* C-site vacancy in the interface region of SiO₂ on a 4H-SiC(11̄00) substrate, 4-fold Si-coordinated site in 4H-SiC, 1.2 Å away from interface 2: r2SCAN meta-GGA (remark: one site in one model; a metastable level in HSE06; the same calculation in HSE06 missed its lab check) E_t − E_v (+1/0), 4H-SiC 1.06 eV, E_t − E_v (0/-1), 4H-SiC 2.31 eV